* freestanding (112)-oriented tetragonal ZrO$_2$ (P42/nmc) thin film with a thickness of 8 cation layers, indexed on a 3.6 × 3.6 × 5.2 Å cell, with 2 H2O taken up on each face per 37 Å² cell: r2SCAN+rVV10 (remark: not checked against measurements; it may have no barrier to the lower form; only metastable) spacing between cation layers 1 and 2 (counted from the surface, mean of both faces) 1.721 Å, spacing between cation layers 2 and 3 (counted from the surface, mean of both faces) 1.879 Å, spacing between cation layers 3 and 4 (counted from the surface, mean of both faces) 1.813 Å, spacing between cation layers 4 and 5 (counted from the surface, mean of both faces) 1.826 Å